crystal	symmetry	theory	remark	result
Zn3GaAlSe6	R3	r²SCAN	-	mean atoms-in-molecules (AIM) charge on Zn 0.82 e; mean atoms-in-molecules (AIM) charge on Ga 1.11 e; mean atoms-in-molecules (AIM) charge on Al 2.22 e; mean atoms-in-molecules (AIM) charge on Se -0.96 e
Cs2VOF5	I4mm	HSE	-	computed bandgap 4.95 eV
Na2CoSe2	Ibam	r²SCAN	-	Na-site Vzz -0.56 ×10²¹ V/m²; EFG asymmetry parameter η at the Na site 0.42; absolute value of the nuclear quadrupole coupling constant of sodium 1.40 MHz; highest Na NQR frequency 0.721 MHz; Co-site Vzz 0.49 ×10²¹ V/m²; EFG asymmetry parameter η at the Co site 0.29
full-Heusler ScPt2Sn	-	r²SCAN	-	interband imaginary permittivity ε″ at 0.5 eV 73; interband imaginary permittivity ε″ at 0.75 eV 51; interband imaginary permittivity ε″ at 1 eV 34; interband imaginary permittivity ε″ at 1.25 eV 26; interband imaginary permittivity ε″ at 1.5 eV 16; interband imaginary permittivity ε″ at 2 eV 5.9
HfTiZnGa	I-4m2	r²SCAN	metallic, and in good metals electrons carry most of the heat	electronic part of the thermal conductivity at 300 K derived from the electrical resistivity via the W–F law 22 W/mK; Pugh ratio (K/G) 1.90; P-wave velocity VP 4.74 km/s; shear wave velocity 2.63 km/s; Debye-averaged speed of sound 2.93 km/s; θ_Debye 342 K; κph,min 0.85 W/mK
CaCu3Rh4O12	Im-3	r²SCAN	-	spectral reflectance R(λ) at 450 nm 29 %; spectral reflectance R(λ) at 550 nm 33 %; spectral reflectance R(λ) at 633 nm 34 %; spectral reflectance R(λ) at 650 nm 33 %
BaCo3(CO3)4	R3	r2SCAN+U	Some of its fitted couplings may be false, so none of these values can be relied on	average spin moment per Co atom including induced moments 3 Bohr magnetons
GdCu4Tl	F-43m	HSE	-	computed bandgap 0.14 eV
Ti3Mn2Si3	Cmcm	r²SCAN	-	Mn-site Vzz 0.43 ×10²¹ V/m²; EFG asymmetry parameter η at the Mn site 0.60; absolute value of the nuclear quadrupole coupling constant of manganese 3.46 MHz; highest Mn NQR frequency 0.977 MHz
HfZrRuIr	F-43m	r²SCAN	-	magnetization M 0.17 μB/atom
ScZrNS	R3m	r²SCAN	-	spectral reflectance R(λ) at 450 nm 39 %; spectral reflectance R(λ) at 550 nm 47 %; spectral reflectance R(λ) at 633 nm 49 %; spectral reflectance R(λ) at 650 nm 49 %
C11H14N4O2	P1	r2SCAN+rVV10	-	distance to the convex hull 237 meV/atom; E_coh per atom 4.73 eV atom⁻¹; theoretical density 1.41 g/cm³
NiP2O7	P-1	r2SCAN+U	-	electron effective mass at 4° from the a axis 1.5 m₀; conduction-band effective mass at 8° from the normal to the (001) plane 5.8 m₀
La2MgIr2Al	Ibam	r²SCAN	-	bulk modulus B0 81 GPa
Ca2MgRh4P3	P-4m2	r²SCAN	-	N_3d(EF) of Ca in states/(eV·Ca atom) 0.25; N_4d(EF) of Rh in states/(eV·Rh atom) 0.39; N_3p(EF) of P in states/(eV·P atom) 0.34
PdCuGa4	I4/mcm	r²SCAN	-	bare Drude plasma energy 6.89 eV; lowest plasmon energy 14.80 eV; negative of the ratio of the real to the imaginary part of the permittivity at 633 nm 0.85; αs (opaque sample) 24 %; visible light transmittance of a 10 nm film 22 %; width of the photon-energy range with hyperbolic dispersion 0.00 eV